Calculated properties

When Rh (Fm-3m) (in biaxial tension in (100), equal strains in the plane, free along its normal) is calculated with GGA-PBEsol (remark: past the first instability in r2SCAN), the mean in-plane true stress (at 8% biaxial strain) is 24.3 GPa, the mean in-plane true stress (at 9.5% biaxial strain) is 25.3 GPa, the mean in-plane true stress (at 10% biaxial strain) is 25.2 GPa, the mean in-plane true stress (at 10.5% biaxial strain) is 24.9 GPa, the mean in-plane true stress (at 11% biaxial strain) is 24.2 GPa and the mean in-plane true stress (at 12% biaxial strain) is 20.5 GPa.

When the gas-phase dissociation ZnEt2(OMe2)⁺ → ZnEt(OMe2)⁺ + C2H5 is calculated with ωB97M-V//ωB97X-D3(BJ) (remark: not checked against measurements), the dissociation energy at 0 K is 0.65 eV.

We ran rev-vdW-DF2//r2SCAN+rVV10 on the etch step (*Si)2(*SiH)SiH + F2(g) → (*Si)(*SiH)SiHF + *SiF (F2 breaking the Si-Si back bond) on Si(100)-(2×1) passivated with one H per dimer atom (two per dimer) (1.18 nm² cell) (remark: not checked against measurements) and found that its reaction energy (from the separated reactants to the product) is -6.58 eV and its reaction energy (from the separated reactants to the product, at the best site found) is -6.66 eV.

We ran ωB97M-V//ωB97X-D3(BJ) on the gas-phase dissociation GaMeF2⁺ → GaF2⁺ + CH3 (remark: not checked against measurements) and found that its dissociation energy at 0 K is 1.48 eV.

We ran ωB97M-V//r2SCAN+rVV10 on the reaction N-H* + HfI4 → N-HfI3* + HI on a-Si3N4 with 4.3 NH2/nm² and 4.3 NH/nm² (1.16 nm² cell) (remark: r2SCAN+rVV10 missed its lab check on barriers; its edge-sharing tetrahedra may be unusually reactive; one patch of a glass that a learned potential made; the slab has a lower form) and found that its transition-state energy (relative to the separated reactants) is -1.53 eV.

When a Zn atom (bonded to 3 O; 3.51 Å from the defect) at an O vacancy (charge 0; the missing O was bonded to 2 In and 1 Zn; nearest metals Zn at 1.7 Å, In at 1.8 Å, In at 2.2 Å, Zn at 2.7 Å and Zn at 3.1 Å) in amorphous InGaZnO4 is calculated with HSE06 on r2SCAN geometries (remark: such values missed their lab check; a learned potential made the glass), the quadrupole coupling C_Q of ⁶⁷Zn is 52.8 MHz.

When an O atom (bonded to 1 In, 1 Ga and 1 Zn; to 2 In, 1 Ga and 1 Zn without the defect; 3.28 Å from the defect) at interstitial H (charge +1; as a hydroxyl; nearest metals Zn at 2.6 Å, In at 2.8 Å, Zn at 2.8 Å, In at 2.9 Å and Ga at 3.0 Å) in amorphous In-Ga-Zn oxide (In:Ga:Zn = 5:1:3) is calculated with r²SCAN (remark: such values missed their lab check; a learned potential made the glass; includes a lasting rearrangement of the glass), the quadrupole coupling C_Q of ¹⁷O is 4.56 MHz and the field-gradient asymmetry η is 0.40.

When the appearance of H⁺ from gaseous TaHF4 under electron impact (co-products: TaF4 + 2 e⁻) is calculated with CCSD(T)//ωB97X-D3(BJ) (remark: not checked against measurements), the thermochemical threshold energy at 0 K is 16.53 eV.

We ran LAK on r2SCAN geometries on an O atom (bonded to 2 Ga and 1 Zn at 1.79 to 1.94 Å) in amorphous In-Ga-Zn-O (In:Ga:Zn = 1:1:2) (defect-free, quenched sample 6) (remark: such values missed their lab check; a learned potential made the glass) and found that its quadrupole coupling C_Q of ¹⁷O is 4.99 MHz.

We ran HSE06 on r2SCAN geometries on an O atom (bonded to 3 In at 2.13 to 2.28 Å) in amorphous In-Ga-Zn-O (In:Ga:Zn = 2:1:1) (defect-free, quenched sample 7) (remark: such values missed their lab check; a learned potential made the glass) and found that its quadrupole coupling C_Q of ¹⁷O is 5.02 MHz.

We ran LC-ωPBE-D3(BJ)/SMD//B3LYP-D4 on NH2O⁻-induced Si–Si cleavage of Si(SiH3)(OH)2-SiH3 in water (cluster model for Si) (3 further explicit waters, etchant at 1 mol/L, associative path) (remark: this method missed its lab check) and found that its Gibbs energy of the product complex relative to the separated reactants (25 °C) is -104.1 kJ/mol.

We ran ωB97M-V//ωB97X-D3(BJ) on the gas-phase electron-impact dissociative ionization e + RuHCl → RuH⁺ + Cl + 2e (remark: not checked against measurements; a ground state's spin is unsure) and found that its thermochemical threshold energy at 0 K is 11.68 eV.